First-principles data

Within DD-PBE0 on HSE06 geometries, the point defect Mn_Ga in alpha-gallium mononitride (charge 0, spin 2, about C3v symmetry, nucleus: Ga with 4 N at 1.95 to 1.96 Å, 3.17 Å from the atom with the most spin, mean of 3 alike) (remark: the isotropic part lacks core polarization) is found to have an isotropic hf interaction constant a of ⁶⁹Ga of 6.93 MHz and an axial hyperfine coupling constant b of ⁶⁹Ga (with A∥ = a + 2b) of 0.56 MHz.